Computed values

compound & space group & case & method & result \\
\hline
CrAu$_4$ & No. 87 & (301) surface & r2SCAN & E$_{surf}$ 1.19 J/m² \\
Nd$_2$O$_2$(CO$_3$) & No. 63 & - & r2SCAN & E$_{form}$ -2.97 eV atom⁻¹ \\
Li$_2$CrF$_6$ & No. 136 & - & r2SCAN+U & E$_{form}$ -2.95 eV atom⁻¹ \\
Cu(NH$_3$)Cl & No. 199 & - & r2SCAN & computed E$_g$ (direct) 3.17 eV \\
Sn$_2$P$_2$Se$_6$ & No. 14 & - & r2SCAN+rVV10 & lattice contribution to the thermal conductivity at room temperature, maximized over direction (Boltzmann equation, r2SCAN functional) 0.59 W m-1 K-1 \\
orthorhombic Ni$_3$(AsO$_4$)$_2$ & - & temperature: 300 & Boltzmann equation in the hybrid HSE06 & average phonon linewidth as a percentage of frequency at room temperature from a BTE calculation at the HSE06 level 1.40 %; κ$_C$/(κ$_P$ + κ$_C$) at room temperature (phonon BTE, HSE06) 3.00 % \\
CaNiIn$_3$ & No. 62 & (010) surface, spin-unpolarized & r2SCAN & work function 3.93 eV \\
L10 NiPt & - & (101) surface & r2SCAN & work function 4.99 eV \\